CdAuF5 (P-1) by HSE06 → longest distance from Au to its first shell of neighbours 1.923 Å
Ta5Mo2 (C2/m) by MACE-MPA-0 (machine-learned potential) → formation energy -0.13 eV/atom
Ag2 Ti1 V3 Zr6 (Pmm2) by PBEsol+DMFT → largest lasting moment of a d shell in the paramagnet 1.127 μB, largest instantaneous moment of a d shell 2.204 μB, mass enhancement of the quasiparticles 1.613
TiNbF6 (Fm-3m) by r2SCAN → lattice constant a 8.045 Å, density 3.250 g/cm³